DFT results

Formula & Symmetry & Case & Functional & Magnetic moment per atom [μB/atom] \\
\hline
Fe2P2S3Se3 & Cm & sheet, 2 layers & DFT (LDA) & 0.77 \\
MnZn & Pm-3m & (110) surface, 6.2 Å film & DFT-PBE & 1.65 \\